corundum (Al<sub>2</sub>O<sub>3</sub>), Pd on the Al site, charge -2, spin 1/2, about C1 symmetry, nucleus: Al with 6 O at 1.82 to 2.07 Å, 2.8 Å from the atom with the most spin
functional: r²SCAN on HSE06 geometries
²⁷Al C<sub>Q</sub>: -3.22 MHz
atomic spin population (Voronoi partitioning): -0.001 electrons

wurtzite AlN (P63mc), Pd on Al's site, charge 0, spin 3/2, about C3v symmetry, nucleus: Al with 4 N at 1.87 to 1.90 Å, 3.11 Å from the atom with the most spin, mean of 3 alike
functional: PBEsol on HSE06 geometries
²⁷Al C<sub>Q</sub>: 2.50 MHz
atomic spin population (Voronoi partitioning): 0.009 electrons